First-principles data

Crystal & Symmetry & Functional & Result \\
\hline
InAlSb₂ & #160 & GW (G₀W₀@r²SCAN) & computed minimum direct band gap 1.29 eV; Z factor at the valence band edge 0.77; Z factor at the conduction band edge 0.78; computed band gap in the presence of spin-orbit coupling 1.06 eV; computed direct band gap with SOC 1.06 eV \\
Ra₂ThS₄ & #55 & HSE06 & computed minimum direct band gap 3.47 eV; computed band gap in the presence of spin-orbit coupling 3.44 eV; computed direct band gap with SOC 3.44 eV \\
Ba₃Y₂OsO₉ & #164 & r2SCAN & Os–O nearest-neighbor distance 1.92 angstrom; Y–O nearest-neighbor distance 2.15 angstrom; Ba–O nearest-neighbor distance 2.90 angstrom \\
Na₃TcN₃ & #14 & r2SCAN & average Bader charge of Na 0.85 e; average Bader charge of Tc 1.63 e; average Bader charge of N -1.40 e \\
Mn(NH₂SO₃)₂·4H₂O & #14 & r²SCAN+U+rVV10 & magnetisation μ_0M 0.24 T \\
Sr₄Pd₄Sn₃ & #15 & r2SCAN & Sr 4d PDOS at E_F (states/eV/Sr atom) 0.32; Pd 4d PDOS at E_F (states/eV/Pd atom) 0.22; Sn 5s PDOS at E_F (states/eV/Sn atom) 0.028; Sn 5p PDOS at E_F (states/eV/Sn atom) 0.64 \\
MnPd₃Au₂ & #65 & r2SCAN & Mn spin moment magnitude (with SOC) 4.27 Bohr magnetons; Pd spin moment magnitude (with SOC) 0.16 Bohr magnetons; total spin magnetization with SOC 4.92 μB per formula unit \\
Na10SrSn12 & I-43m & r2SCAN & electron DOS effective mass 2.4 m₀; effective density of states in the conduction band at 300 K 9.1e+19 cm⁻³; gap to the next-higher conduction band 0.25 eV; m_h* 1.1 m₀; hole DOS effective mass 4.6 m₀; hole effective density of states (Nv) at 300 K 2.5e+20 cm⁻³ \\
SrB₄S₇ & #31 & r²SCAN shifted to the HSE06 gap & long-wavelength refractive index 2.42; high-frequency dielectric constant ε_∞ 5.87; refractive index n (λ = 589 nm) 2.51; zero-frequency electronic birefringence Δn(0) 0.033; refractive-index anisotropy at 589 nm 0.039; Abbe number 22 \\
Sc₂Ir₁₂Si₇ & #174 & r2SCAN & Ir–Si nearest-neighbor distance 2.28 angstrom; Sc–Si nearest-neighbor distance 2.99 angstrom \\
PrNdO₂(CN₂) & #156 & r2SCAN & VB1–VB2 splitting 0.00 eV \\
SrHgSn & #186 & r2SCAN & real part of the dielectric function at 633 nm -3.3; imaginary part of the relative permittivity at 633 nm 43 \\